rhombohedral Ho1 O6 Pr3 (R-3, No. 148), (21-34)-oriented surface
functional: r2SCAN
surface energy σ: 1.16 J/m2

cubic Hf6 Ni16 Si7 (Fm-3m, No. 225), (100)-oriented surface, treated as non-magnetic
functional: r2SCAN
surface energy σ: 2.64 J/m2

cubic C1 Pb1 Zr3 (Pm-3m, No. 221), (110)-oriented surface
functional: r2SCAN+rVV10
surface energy σ: 1.81 J/m2

tetragonal Rb2 Sn1 Te5 (I4/mcm, No. 140), (100)-oriented surface
functional: r2SCAN+rVV10
surface energy σ: 0.28 J/m2

orthorhombic Ge1 O24 Pb23 (Amm2, No. 38), (001)-oriented surface
functional: r2SCAN+rVV10
surface energy σ: 0.20 J/m2

RbInTe2 (I4/mcm), (100) surface
functional: r2SCAN+rVV10
surface energy σ: 0.30 J/m2

cubic Os1 Si1 V6 (Pm-3, No. 200), (210)-oriented surface
functional: r2SCAN
surface energy σ: 2.92 J/m2

sillenite-type Bi<sub>12</sub>GaO<sub>20</sub>, (111)-oriented surface
functional: r2SCAN+rVV10
surface energy σ: 0.77 J/m2

hexagonal Ca1 Ni2 Zn3 (P6/mmm, No. 191), (21-30)-oriented surface, treated as non-magnetic
functional: r2SCAN
surface energy σ: 1.36 J/m2

cubic Ag1 Cu4 Zr1 (F-43m, No. 216), (111)-oriented surface
functional: PBEsol
surface energy σ: 1.84 J/m2

orthorhombic F6 Ga2 Mn1 (Pnma, No. 62), (101)-oriented surface
functional: r2SCAN
surface energy σ: 0.38 J/m2

Mn2Ni5Ge (Pbam), (201) surface
functional: r2SCAN
surface energy σ: 1.84 J/m2

ScTi7Ta8C16 (P-1), (30-2) surface
functional: r2SCAN
surface energy σ: 1.66 J/m2

Pd2Si (I4/mmm), (112) surface
functional: r2SCAN
surface energy σ: 1.26 J/m2

tetragonal Al1 Ir2 O6 (P4<sub>2</sub>/mnm, No. 136), (103)-oriented surface
functional: r2SCAN
surface energy σ: 2.04 J/m2

triclinic Ba8 Ca8 F56 Mo7 Te1 (P1, No. 1), (001)-oriented surface
functional: r2SCAN+U
surface energy σ: 0.49 J/m2